We ran HSE06 on BrCa4IN2(11-20) surface [R-3m] (film 3.7 angstroms in thickness) and found that its CBM depth below vacuum is 1.7 eV.

We ran PBEsol on the (010) surface of Li2TeS3 [P21/c] (17.0 Å film) and found that its CBM depth below vacuum is 5.5 eV.

When BiKSeTe(11-20) surface [R3m] (film 4.4 angstroms in thickness) is calculated with LDA, the CBM depth below vacuum is 2.9 eV.

When the (11-20) surface of TlSbTeO6 [P312] (7.9 Å film) is calculated with r2SCAN, the CBM depth below vacuum is 4.8 eV.

When a nanosheet of I3Pu [Cmcm] (1 ML) is calculated with rVV10+U, the CBM depth below vacuum is 4.5 eV.

When a nanosheet of AuHS [Aem2] (N = 3 layers) is calculated with r2SCAN, the CBM depth below vacuum is 2.6 eV.

We ran LDA on a sheet of HfSn2S3Se3 [R3] (3 layers) (remark: doubtful) and found that its CBM depth below vacuum is 5.9 eV.

We ran PBEsol on PbSSeSn(010) surface [Cm] (film 8.5 angstroms in thickness) and found that its CBM depth below vacuum is 4.2 eV.